Calculated properties

According to r2SCAN, a complex of a Ga dopant on a Sn site and a F dopant on an O site in cassiterite (SnO2) has an energy of the lowest-lying structure found with net charge 0 and pair distance 3.61 Å, referenced to the closest pair of 0.43 eV, an energy of the lowest-lying structure found with net charge 0 and pair distance 3.81 Å, referenced to the closest pair of 0.50 eV, an energy of the lowest-lying structure found with net charge 0 and pair distance 4.26 Å, referenced to the closest pair of 0.47 eV, an energy of the lowest-lying structure found with net charge 0 and pair distance 4.67 Å, referenced to the closest pair of 0.43 eV and an energy of the lowest-lying structure found with net charge 0 and pair distance 4.83 Å, referenced to the closest pair of 0.46 eV.

At the r2SCAN with HSE06 band edges level, Er on Sr's site in SrSeO3 (P21/m) (in the growth that favours it most) shows an E_f(q = +1, EF = E_VBM) of -1.50 eV, an E_f(q = 0, EF = E_VBM) of 1.95 eV and an E_f(q = -1, EF = E_VBM) of 5.72 eV.

According to r2SCAN, a neutral O vacancy defect in Ba1 C1 Cu1 F2 O3 (#57) (4d position, fractional coordinates 0.12, 0.8, 0.25, O-rich chemical potential) has a defect formation energy (no ionic relaxation) of 4.74 eV and a change in total magnetization of -2 μB.

According to r2SCAN, a complex of a N dopant on an O site and a N dopant on an O site in zircon-type HfSiO4 has a complex binding energy (isolated defects minus complex) for N_O^+ + N_O^+ ⇌ (N_O–N_O)^2+ of 2.88 eV, a complex binding energy (isolated defects minus complex) for N_O^0 + N_O^+ ⇌ (N_O–N_O)^+ of 2.22 eV, a complex binding energy (isolated defects minus complex) for N_O^0 + N_O^0 ⇌ (N_O–N_O)^0 of 1.07 eV and a complex binding energy (isolated defects minus complex) for N_O^- + N_O^- ⇌ (N_O–N_O)^2- of -0.37 eV.